Computed values

rev-vdW-DF2 predicts that C_S in free-standing puckered monolayer GeS (remark: not checked against measurements) has a formation energy when neutral (from graphite and α-S) of 4.09 eV.
r2SCAN+rVV10 predicts that (benzene)(1,3-cyclohexadiene)ruthenium adsorbed on bare RuAl(110) (coverage 1.00 per nm², intact) (remark: partly dissociated, with a bond stretched by over 18%; at best metastable, as a reacted form is lower in r2SCAN+rVV10) has a net atoms-in-molecules (Bader) charge on the adsorbate of -1.13 e and a ΔΦ of -1.51 eV.
scalar-relativistic r2SCAN predicts that the La + Bi system (two neutral atoms in free space) (lowest electronic state found, classical scattering, repulsive part of the potential, Bi projectile on a stationary La target, lab-frame energy) (remark: not checked against measurements) has a nuclear stopping power per unit atomic number density at 250 eV of 803 eV Å², a nuclear stopping power per unit atomic number density at 751 eV of 1520 eV Å², a nuclear stopping power per unit atomic number density at 2504 eV of 2880 eV Å² and a nuclear stopping power per unit atomic number density at 7513 eV of 4800 eV Å².
harmonic transition-state theory on RPBE//rev-vdW-DF2 gives the reaction Rh(acac)(CO)2* → Rh(CH3C(O)CC(CH3)O)(CO)2* + H* on Al/Rh-terminated RhAl(110) (acac: acetylacetonate) (remark: further bonds break past the saddle) a lg(k_fwd/s⁻¹) at 200 °C of 13.0, a lg(k_fwd/s⁻¹) at 300 °C of 13.1, a lg(k_fwd/s⁻¹) at 400 °C of 13.1, a log10(k_rev/s⁻¹) at 300 °C, per site at unit coverages of 5.0 and a log10 γ at 300 °C, γ = reaction probability per gas-surface collision of -3.9.
ωB97X-D3(BJ) gives the pre-reaction complex of the gas-phase protolysis In(CH3)3 + N2H4 → In(NH2NH)(CH3)2 + CH4 (total electron spin 0) a H–C distance (bond formed in the reaction) of 2.55 angstrom and a hydrogen-carbon bond order from Mayer analysis for the bond that the reaction forms of 0.03.
r2SCAN+rVV10 gives the P42/nmc tetragonal modification of ZrO2 (coherent with the (011) plane of the polar phase at +2% biaxial strain, in its own most stable orientation) a crystal density of 5.895 g/cm3 and an effective polar phonon frequency ω_eff of 153 1/cm.
PBEsol gives monoclinic (P21/c) HfO2:Zr, 50% cation substitution, dopants in successive adjacent cation planes perpendicular to the polar phase's c direction (relaxed lattice, Hf16Zr16O64 simulation cell) (remark: not checked against measurements) an energy relative to the polar orthorhombic Pca2_1 phase of -56.6 meV per formula unit.
r2SCAN on HSE06 geometries predicts that a Si vacancy next to P on the Si site (V_Si–P_Si) in 4H-carborundum (4H polytype, charge 0, spin 3/2, on the hexagonal site of Si and the quasi-cubic site of Si, about Cs symmetry, nucleus: Si with 4 C at 1.83 to 1.92 Å, 4.92 Å from the atom with the most spin, mean of 2 alike) (remark: the isotropic part lacks core polarization) has a ²⁹Si a_iso of 9.34 MHz and an axial component b of the ²⁹Si hyperfine tensor (A∥ = a + 2b) of 0.15 MHz.
PBEsol gives the Σ3 (111)[1-10] symmetric tilt grain boundary in bcc W (loaded normal to the GB at 0 K, lateral dimensions fixed, 30-site bicrystal, minimum width 4.5 Å, GB spacing 14 Å, 450 eV cutoff, strain relative to the clean bicrystal length, tension positive) a σnn(ε = 18%) of 43.3 GPa, a σnn(ε = 21%) of 45.9 GPa, a σnn(ε = 22.5%) of 46.8 GPa and a σnn(ε = 23.25%) of 47.1 GPa.
r2SCAN-D4//rev-vdW-DF2 predicts that gaseous Zn2(C6H14NO)2(Et)2 in the saturated vapor over solid Zn2(C6H14NO)2(Et)2 (C6H14NO has SMILES CC([O-])CCN(C)C) (molecular crystal, space group P-1, 2 formula units per primitive cell) (remark: the same calculation in rev-vdW-DF2 missed its lab check on differences between like compounds; melting and decomposition are ignored; this method overstates metal-organics' vapor pressures, on average over tenfold; the volume may be wrong, to judge by measurements) has an equilibrium mole fraction at the temperature corresponding to a vapor pressure of 1 mmHg of 1.
PBEsol on r2SCAN geometries gives amorphous Ru50Ta50 with one tantalum atom removed (site-averaged) (remark: not checked against measurements; a learned potential made the glass; only 2 sites gave a value; sites were chosen for an easy hop of the host's atom) a defect formation energy with the Ta chemical potential taken from bulk Ta of 3.07 eV.
r²SCAN gives Se-doped ZnO (P63mc, 1.39% of O sites substituted, 5.9×10²⁰ cm⁻³) (periodic neutral impurities, r2SCAN lattice of the undoped host, spin-orbit coupling neglected) (remark: not checked against measurements) a doping-induced shift of the lowest VBM-derived level of -0.087 eV, a lowest-sublevel spectral weight of the split valence band edge Ev of 27 %, an energy shift upon doping of the second-lowest component of the split valence band maximum of 0.095 eV and a VBM spectral weight (second split component from the bottom) of 64 %.